First-principles data

PaAuSn (P63/mmc), gap: HSE06 by Meep, on PBEsol → reticle-induced offset in best focus between two pitches 11.5 nm, dense-line contrast of the mask 92.2 %
O2SbTl (Pbcm), gap: HSE06 by Meep, on r2SCAN with the gap of HSE06 → reticle-induced offset in best focus between two pitches 6.2 nm, dense-line contrast of the mask 99.0 %